Computed values

r2SCAN meta-GGA gives the (110) surface of Co2MnAl in Fm-3m (ending in Co2MnAl over Co2MnAl) a mean tensile surface stress (τ_11 + τ_22)/2 of -0.1 N/m.
r²SCAN with HSE06 band edges predicts that a Hfᵢ center in Li₂HfO₃ in C2/c (remark: further charges may be stable) has a no. of unpaired electrons for defect charge +4 of 0.00, a no. of unpaired electrons for defect charge +2 of 0.00, a no. of unpaired electrons for defect charge 0 of 0.00, a no. of unpaired electrons for defect charge -1 of 1 and a no. of unpaired electrons for defect charge -2 of 0.00.
r2SCAN meta-GGA predicts that a dilute Ag solute in Ti3Cu3O in Fd-3m (remark: it replaces Cu; with a chemical potential of -0.02 eV for the replaced atom) has a solution enthalpy referenced to the pure solute element of 0.70 eV.
r2SCAN meta-GGA gives the Hᵢ-Li_Zn complex in InGaZnO₄ in P2/m (ordered alloy phase) a pairing energy (positive means attraction) for (Li_Zn-Hᵢ)⁰ formed from Li_Zn⁻ + Hᵢ⁺ of 0.89 eV.
r2SCAN meta-GGA predicts that a (100)-oriented Sr₃SiO₅ surface in P4/ncc (Sr-terminated, with O beneath, from the bulk band edges) has an electron affinity (EA) of -0.93 eV.
r²SCAN with HSE06 band edges predicts that a Hᵢ center in KZn₂(BO₃)Cl₂ in R32 has a (+/-) transition level above the valence band of 3.70 eV and a (+/-) transition level below the conduction band of 1.89 eV.
PBE0 gives C on Al's site next to Mg on Al's site in α-Al2O3 in R-3c (remark: C_Al–Mg_Al(-5) has rearranged away from the named sites; the host may rearrange around C_Al–Mg_Al(-5); some electrons of C_Al–Mg_Al(-5) may be the host's own; C_Al–Mg_Al(-5) may not be converged; C_Al–Mg_Al(-6) can rearrange into a lower defect; C_Al–Mg_Al(-6) has rearranged away from the named sites; the host may rearrange around C_Al–Mg_Al(-6); some electrons of C_Al–Mg_Al(-6) may be the host's own; C_Al–Mg_Al(-6) may not be converged) a (5-/6-) transition level above the valence band of 8.27 eV.
HSE06 hybrid DFT predicts that the Nb_Ti-Mg_Ti complex in rutile (TiO₂) (remark: sensitive to the host's soft mode; the host may rearrange around Mg_Ti–Nb_Ti(+1)) has a pairing energy (positive means attraction) for (Mg_Ti-Nb_Ti)⁺ formed from Mg_Ti⁰ + Nb_Ti⁺ of 0.10 eV.